First-principles data

- MgCd2C3N6 [C2/m]: HSE (remark: doubtful: it includes the strain energy of another functional's geometry) mixing enthalpy with respect to R-3m MgCN2 and R-3m CdCN2 5.053 meV atom⁻¹